DFT results

triclinic NaTiSi2O6 by r2SCAN+U → r.m.s. amplitude of vibration of silicon parallel to the a axis at 298 K 0.061 Å, square root of the b-axis mean-square displacement of Si at 298 K 0.065 Å, rms vibrational amplitude of silicon in the c direction at 298 K 0.065 Å, r.m.s. amplitude of vibration of oxygen parallel to the a axis at 298 K 0.081 Å, square root of the b-axis mean-square displacement of O at 298 K 0.083 Å, rms vibrational amplitude of oxygen in the c direction at 298 K 0.084 Å
alpha-NdB3O6 by r²SCAN → r.m.s. amplitude of vibration of neodymium parallel to the a axis at 298 K 0.067 Å, square root of the b-axis mean-square displacement of Nd at 298 K 0.065 Å, rms vibrational amplitude of neodymium in the c direction at 298 K 0.070 Å, r.m.s. amplitude of vibration of boron parallel to the a axis at 298 K 0.072 Å, square root of the b-axis mean-square displacement of B at 298 K 0.068 Å, rms vibrational amplitude of boron in the c direction at 298 K 0.079 Å
MnSbSe2Br in Pnma by r2SCAN+rVV10 → r.m.s. amplitude of vibration of manganese parallel to the a axis at 298 K 0.119 Å, square root of the b-axis mean-square displacement of Mn at 298 K 0.127 Å, rms vibrational amplitude of manganese in the c direction at 298 K 0.129 Å, r.m.s. amplitude of vibration of antimony parallel to the a axis at 298 K 0.118 Å, square root of the b-axis mean-square displacement of Sb at 298 K 0.114 Å, rms vibrational amplitude of antimony in the c direction at 298 K 0.130 Å
HfFeGe in P-62m by r²SCAN → rms vibrational amplitude of hafnium in the c direction at 298 K 0.063 Å, rms displacement of Hf perpendicular to c at 298 K 0.065 Å, rms vibrational amplitude of iron in the c direction at 298 K 0.083 Å, rms displacement of Fe perpendicular to c at 298 K 0.067 Å, rms vibrational amplitude of germanium in the c direction at 298 K 0.064 Å, rms displacement of Ge perpendicular to c at 298 K 0.068 Å